{"compound": "CaCuAs", "space_group": "I4_1md, tetragonal", "method": "GGA-PBEsol", "lowest zone-center optical phonon frequency (negative if imaginary) [cm^-1]": 90.70}
{"compound": "Rb2NaMgF6", "space_group": "Fm-3m, cubic", "method": "r2SCAN meta-GGA", "length of lattice vector a [Å]": 8.435}
{"compound": "Cu3AsS4", "space_group": "P-43m, cubic", "system": "Ag substituting for Cu (Ag_Cu), 1 of 12 replaced", "method": "r2SCAN meta-GGA", "energy of substitution [eV]": 0.64}
{"compound": "Ag2MnCr2S6", "space_group": "C2/m", "system": "(110) surface, 10.1 Å film", "method": "HSE06 hybrid DFT", "surface formation energy [J/m^2]": 0.70}
{"compound": "NbW2Ge2Si4", "space_group": "I4mm", "system": "(110) surface, 6.9 Å film", "method": "GGA-PBEsol", "surface formation energy [J/m^2]": 2.27}
{"compound": "In6AlGaPtO8", "space_group": "F-43m, cubic", "method": "GGA-PBEsol", "ΔEf [eV atom⁻¹]": -1.65}
{"compound": "SrScIn", "system": "thin film exposing the (100) face, approximately 7 Å thick, indexed in the ordered unit cell, with Mg on the outermost In sites", "method": "r2SCAN meta-GGA", "DOS within ~0.2 eV of EF [states/eV per atom]": 1.248}
{"compound": "Sr2Cu3Ga4Ge", "space_group": "P-4m2, tetragonal", "method": "SevenNet-0 (machine-learned potential)", "ΔEf [eV atom⁻¹]": -0.35}
{"compound": "IrPtNi4Al6", "space_group": "P1, triclinic", "system": "Ge substituting for Al (Ge_Al) (site 4 of 6), 1 of 18 replaced", "method": "r2SCAN meta-GGA", "DOS within ~0.4 eV of EF [states/eV per atom]": 0.363}
{"compound": "ferric arsenate", "space_group": "C2, monoclinic", "system": "Co substituting for Fe (Co_Fe), 1 of 4 replaced", "method": "SCAN+rVV10", "net μ_spin per cell [Bohr magnetons]": 1, "largest local magnetic moment (spin contribution) [Bohr magnetons]": 4.056}
{"compound": "CrTi2ZrN4", "space_group": "I4/mmm, tetragonal", "system": "neutral Zr vacancy (V_Zr), 32-atom simulation cell", "method": "AM05", "DOS within ~0.4 eV of EF [states/eV per atom]": 0.389, "near-EF spin polarization [%]": 9.73, "largest local magnetic moment (spin contribution) [Bohr magnetons]": 2.581}
{"compound": "Sc3Ga", "space_group": "Pm-3m, cubic", "system": "Si substituting for Ga (Si_Ga), doped with 12.5% silicon", "method": "r2SCAN meta-GGA", "length of lattice vector a [Å]": 4.366, "average distance from the dopant site to its 12 nearest neighbors [Å]": 3.038, "change in cell volume per atom [%]": -0.659}
{"compound": "In5Ga2P3Sb4", "space_group": "Cm, monoclinic", "system": "neutral native In interstitial (In_i), 42-site supercell, all Δμ = 0 relative to the elemental phases", "method": "r²SCAN+D3(BJ)", "defect formation energy [eV]": 1.11}
{"compound": "WMoSe2Te2", "space_group": "Cm", "method": "rVV10", "CBM effective mass [m0]": 0.61}
{"compound": "Pd2NiTe6", "space_group": "P-31m", "system": "(10-10) surface, 6.0 Å film", "method": "r2SCAN meta-GGA", "DOS within ~0.2 eV of EF [states/eV per atom]": 0.552}
{"compound": "La3YPt8", "space_group": "Cm", "system": "Ba substituting for La (next to 4 La and 12 Pt), 1 in 9", "method": "HSE06 hybrid DFT", "remark": "doubtful: it includes the strain energy of another functional's geometry", "energy of substitution [eV]": 1.07}
{"compound": "(100)-oriented Si2CSn surface", "space_group": "Fmm2, orthorhombic", "system": "slab thickness = 16.5 Å", "method": "r2SCAN meta-GGA", "conduction band minimum below the vacuum level [eV]": 4.08}
{"compound": "NaBa2Ta3O9", "space_group": "P-3m1, trigonal", "system": "neutral native Ba interstitial (Ba_i), 30-site supercell, all Δμ = 0 relative to the elemental phases", "method": "GGA-PBEsol", "defect formation energy [eV]": 9.47}
{"compound": "Ba2SrAg", "space_group": "Pnma", "system": "(010) surface, 5.5 Å film", "method": "BLYP", "DOS within ~0.2 eV of EF [states/eV per atom]": 0.803}
{"compound": "zinc-blende GaN", "space_group": "F-43m", "system": "neutral N interstitial, 32-atom cell, Ga-rich", "method": "PET-OMat-S+D3(BJ) (machine-learned potential)", "defect formation energy [eV]": 5.52}
{"compound": "ordered InP0.5As0.5", "space_group": "Pmn2_1, orthorhombic", "method": "PET-MAD-S 1.6 (machine-learned potential)", "volume per atom [Å³/atom]": 27.0}
{"compound": "(110)-oriented TiMoSn surface", "space_group": "I4/mmm, tetragonal", "system": "slab thickness = 8.9 Å", "method": "r²SCAN+D3(BJ)", "E_vac − EF [eV]": 4.49}
{"compound": "Ta2Ru3Al", "space_group": "P4/mmm", "system": "(101) surface, 11.8 Å film", "method": "TM", "DOS within ~0.2 eV of EF [states/eV per atom]": 0.562}
{"compound": "D022 titanium trialuminide", "system": "Sn substituting for Ti (Sn_Ti), 1 of 9 replaced", "method": "r2SCAN meta-GGA", "energy of substitution [eV]": 3.48}
{"compound": "(010)-oriented Mg2Ir3Zn3 surface", "space_group": "Amm2, orthorhombic", "system": "slab thickness = 5.9 Å", "method": "MACE-MPA-0 (machine-learned potential)", "surface formation energy [J/m^2]": 1.35}
{"compound": "Fe4Co7Pt3", "space_group": "P4mm, tetragonal", "system": "Ag substituting for Fe (Ag_Fe) (site 1 of 4), doped with 25% silver", "method": "HSE06 hybrid DFT", "DOS within ~0.4 eV of EF [states/eV per atom]": 0.293, "near-EF spin polarization [%]": -28.74, "net μ_spin per cell [Bohr magnetons]": 24.97, "largest local magnetic moment (spin contribution) [Bohr magnetons]": 3.304}
{"compound": "Fe3Pt2Pd", "system": "(101) film, about 10 Å thick ({301} on the underlying tetragonal axes), with Mn for the outermost Pt", "method": "GGA-PBEsol", "calculated electronic band gap [eV]": 0.00}
{"compound": "orpiment (arsenic(III) sulfide)", "system": "Sb substituting for S (Sb_S) (site 1 of 3), 1 of 24 replaced", "method": "rVV10", "energy of substitution [eV]": 1.39}
{"compound": "(001)-oriented Cd3O2Cl2 surface", "space_group": "P2_1/c, monoclinic", "system": "slab thickness = 11.9 Å", "method": "DFT-LDA", "ionization potential [eV]": 6.55}
{"compound": "La2TaN3O", "space_group": "Immm, orthorhombic", "method": "MACE-MPA-0 (machine-learned potential)", "isotropic shear modulus μ (Hill approximation) [GPa]": 83.50, "Hill-averaged Young's modulus [GPa]": 216.3, "Voigt-Reuss-Hill Poisson ratio ν_VRH": 0.295, "longitudinal wave velocity of the polycrystalline aggregate [km s⁻¹]": 5.921, "shear sound speed (polycrystalline) [km s⁻¹]": 3.192, "Debye characteristic temperature from elastic data [K]": 430.5}
{"compound": "Ca2Pt3AlGe4", "space_group": "P-4m2, tetragonal", "system": "neutral Ca vacancy (V_Ca), 30-site supercell, all Δμ = 0 relative to the elemental phases", "method": "PET-MAD-S 1.6 (machine-learned potential)", "defect formation energy [eV]": 3.52}
{"compound": "AgBrCl", "space_group": "Cm", "system": "sheet, 3 layers", "method": "HSE06+D3(BJ)", "remark": "doubtful", "E_vac − EF [eV]": 6.70}